First-principles data

## Ag2FeSnS4 (space group Pmn21, no. 31)
PET-OMat-S (machine-learned potential) results
remark: not the ground state
elastic Debye temperature θD: 215.6 K

## Au4In4Sn3Bi (space group Pm, no. 6)
PET-MAD-S 1.6 (machine-learned potential) results
elastic Debye temperature θD: 102.9 K

## In2HfSiO7 (space group Cm, no. 8)
MACE-MPA-0 (machine-learned potential) results
elastic Debye temperature θD: 366.8 K

## ordered ZrRhSb0.75As0.25 (space group P-43m, no. 215)
HSE06 results
elastic Debye temperature θD: 359.4 K